## TaC (F-43m)
PET-OMAD-S (machine-learned potential) results
remark: without LO-TO splitting
highest Γ-point phonon frequency: 644 cm-1

## InAl2PAs2 (I-4m2), under 2 GPa
GFN1-xTB (tight binding) results
V/N: 22.6 Å³/atom

## Sr2CaGa3Sn3H3 (R3), at the lattice parameters of Sr2CaGa3Ge3H3
PET-OMat-S+D3(BJ) (machine-learned potential) results
remark: without LO-TO splitting
highest Γ-point phonon frequency: 1303 cm-1

## Cd2SeTe (P3m1)
HSE06@PBE results
calculated VBM–CBM gap: 0.81 eV

## LaAsTe (Pnma), biaxial ε_∥ = +3.6%, (001) plane
PET-OMat-S (machine-learned potential) results
elastic strain energy: 25.75 meV/atom
average in-plane normal stress (+ tensile, − compressive): 3.646 GPa

## KBiHf2O6 (P4/mmm)
GGA-PBEsol results
calculated minimum direct energy gap: 2.766 eV

## hcp Cr
GGA-PBEsol results
calculated density: 7.505 g/cm³
mean nearest-neighbour distance: 2.461 Å
unit cell dimension a: 2.461 Å
cell parameter along the c axis: 4.387 Å
shortest interatomic distance involving Cr: 2.461 Å
experiment: Cr (Im-3m): density 7.18 g/cm³ (293 K)

## L11 PtCu (R-3m), biaxial ε_∥ = -0.5%, (0001) plane
r²SCAN results
V/N: 13.6 Å³/atom